rhombohedral CuAl3 (R-3m) / GGA-PBEsol / elastic Debye temperature: 421.2 K
B2 ScCd (Pm-3m) / DFT-LDA / elastic Debye temperature: 295.9 K
tetragonal ZrTaC2 (P4/mmm) / GGA-PBEsol / elastic Debye temperature: 650.8 K
tetragonal Ti2CN (P4/mmm), fixed Zr2CN cell / DFT-LDA / elastic Debye temperature: 672.2 K
monoclinic BaAlSiH (Cm) / PET-OMAD-S (machine-learned potential) / elastic Debye temperature: 368.0 K
B2 RuAl (Pm-3m) / PW91 / elastic Debye temperature: 510.3 K
Ga2S3 (R-3c) / GGA-PBEsol / elastic Debye temperature: 343.5 K
orthorhombic ScY2AlN4 (Cmmm) / DFT-LDA / elastic Debye temperature: 704.1 K
tetragonal TlInSe2 (I4/mcm) / GGA-PBEsol / elastic Debye temperature: 157.7 K
tetragonal NaAgCl2 (P4/mmm) / DFT-LDA / elastic Debye temperature: 232.4 K
wurtzite BP (P63mc) / DFT-LDA / elastic Debye temperature: 1079 K; vs lab value: BP (F-43m): Debye temperature = 985 K
δ′-LiAl3 (Pm-3m) / r2SCAN meta-GGA / elastic Debye temperature: 597.1 K
Ta3NbC4 (Cmmm) / r2SCAN meta-GGA / elastic Debye temperature: 618.7 K
SrSn3Te4 (Pm-3m) / DFT-LDA / elastic Debye temperature: 210.4 K
tetragonal PdPtGe (I-4m2) / r2SCAN meta-GGA / elastic Debye temperature: 245.7 K
ScY2GaN4 (R-3m) / GGA-PBEsol / elastic Debye temperature: 553.1 K
tetragonal AlBN2 (P-4m2) / GGA-PBEsol / elastic Debye temperature: 1206 K
Ru2MoNi (P-6m2) / GGA-PBEsol / elastic Debye temperature: 461.1 K
InAlN2 (P3m1) / GGA-PBEsol / elastic Debye temperature: 527.1 K
K2CuP (Cmcm) / GGA-PBEsol / elastic Debye temperature: 233.6 K
body-centered cubic V / r2SCAN meta-GGA / elastic Debye temperature: 304.1 K; vs lab value: Debye temperature = 380 K (calorimetric, low-temperature limit)
hexagonal Mo2AsP (P-6m2) / r2SCAN meta-GGA / elastic Debye temperature: 533.3 K
tetragonal TiVB2 (P4/mmm) / GGA-PBEsol / elastic Debye temperature: 763.5 K
trigonal SnSi3 (P3m1), (0001) in-plane biaxial strain of -1% / GGA-PBEsol / elastic Debye temperature: 382.8 K